Within PBEsol ΔSCF on r²SCAN+rVV10 geometries, a C atom (in C8H23HfN4; bonded to 3 H and N; C-N 1.45 Å; one of 2 alike) of the adsorbed product of the step O-Hf(NEtMe)3* + Me2NNH2 → O-Hf(NEtMe)2(NHNMe2)* + HNEtMe (earlier: Hf(NEtMe)4 binds at O-H and loses NEtMe as HNEtMe) on SiO2(101) (α-cristobalite, single SiOH: 4.9 nm⁻²) (coverage 0.61 per nm²) (remark: not checked against measurements; the product may have lower forms) is found to have a core-level C 1s binding-energy shift (relative to C bonded to 3 H and N in gaseous Me2NNH2) of -0.66 eV.